First-principles data

| Crystal | Space group | Case | Functional | Largest local spin magnetic moment μ_spin [Bohr magnetons] |
|---|---|---|---|---|
| potassium sodium manganese fluoride KNaMnF₄ | I4mm, #107 | - | PW91 | 4.493 |
| rubidium manganese fluoride Rb₂MnF₄ | I4/mmm, #139 | biaxially strained by -0.75% in the (001) plane | DFT-LDA | 4.772 |